First-principles data

Task: estimate the r²SCAN result for SrAg5In7 (Imm2).
Answer: volume 22.2 Å³/atom

Q: What does r²SCAN give for NaLa2GaS5 (#36)?
A: The electron density of states mass is 1.2 m_e, the effective density of conduction states at 300 K is 3.1e+19 per cm³, the distance to the next conduction band is 0.24 eV, the hole mass is 0.80 m_e, the hole density of states mass is 1.0 m_e and the effective density of valence states at 300 K is 2.6e+19 per cm³.

Q: What does r²SCAN give for yttrium monosilicate (#62)?
A: The field gradient Vzz (Si) is 4.37 ×10²¹ V/m² and the field gradient's asymmetry (Si) is 0.39.

Task: estimate the r²SCAN result for Ca2Zn2Ge3 (#63).
Answer: reflectance (450 nm) 54 %, reflectance (550 nm) 51 %, reflectance (633 nm) 49 % and reflectance (650 nm) 50 %

Task: estimate the r2SCAN+rVV10 result for Sb3Te2S (#164).
Answer: states at the Fermi level per eV per atom of its element (Sb 5s) 0.001, states at the Fermi level per eV per atom of its element (Sb 5p) 0.004, states at the Fermi level per eV per atom of its element (Te 5s) 0.001, states at the Fermi level per eV per atom of its element (Te 5p) 0.002 and states at the Fermi level per eV per atom of its element (S 3p) 0.00

Q: What does r²SCAN give for W2Ni3Ir4 (#12)?
A: The states at the Fermi level is 0.92 per eV per atom.

Q: What does r²SCAN give for Mn4FeGe3 (P-31m)?
A: The site moments (Fe) is 2.20 μB and the site moments (Ge) is -0.16 μB.

Q: What does r²SCAN give for YPd2Al2 (I4/mmm)?
A: The states at the Fermi level is 0.53 per eV per atom.

Q: What does r²SCAN give for Nb3V3Rh2 (Pmm2)?
A: The permittivity at 633 nm (ε1) is -9.8 and the permittivity at 633 nm (ε2) is 42.

Q: What does r²SCAN give for YZr6Sn4 (#166)?
A: The states at Fermi level with spin-orbit coupling is 0.83 per eV per atom.

Q: What does r2SCAN+rVV10 give for Rb(NH3)2Cl (#72)?
A: The quadrupole coupling size (N) is 3.69 MHz, the highest NQR line (N) is 2.78 MHz, the field gradient Vzz (Cl) is -1.59 ×10²¹ V/m², the field gradient's asymmetry (Cl) is 0.19, the quadrupole coupling size (Cl) is 3.14 MHz and the highest NQR line (Cl) is 1.58 MHz.

Q: What does r2SCAN+rVV10 give for SrMgSb2 (#62)?
A: The interband ε2 (3 eV) is 14 and the interband ε2 (5 eV) is 8.5.